NaKPdC2 (#156) / MACE-MPA-0 (machine-learned potential) / lowest optical phonon at the zone centre (negative if imaginary) 64.89 cm⁻¹
Ag2Ga2S3Te (#5), ε_biax = -0.75% in the (010) plane / PBEsol / energy relative to the unstrained cell 0.528 meV/atom / mean in-plane stress, positive in tension -0.491 GPa
ZrO2 (Pca21), +1.2% shear strain between [001] and [010] / PBEsol / static dielectric constant 26.2; vs measured: ZrO2 (phase not stated): static permittivity = 25 (gate dielectric)
ordered Mg0.4Zn0.6O (#160) / r2SCAN / density 4.560 g/cm³ / mean distance to the nearest neighbour 1.970 Å / lattice constant a 3.230 Å / lattice constant c 39.26 Å / mean distance from the O site to its 4 nearest neighbours 1.973 Å
AuPSe2 (Pm) / r²SCAN+D4 (remark: doubtful: the gap is so narrow that the bands may be crossed or inverted) / theoretical band gap 0.08 eV
Sr3PbTe4 (#123) / HSE06 / electron effective mass 0.17 electron masses
Mo2W7 (#164) / HSE06 / density of states within about 0.2 eV of the Fermi level 0.300 states/eV per atom
NaTbO2 (#141), ε_biax = +0.5% in the (001) plane / LDA (VWN) / largest spin moment on one atom 5.886 μB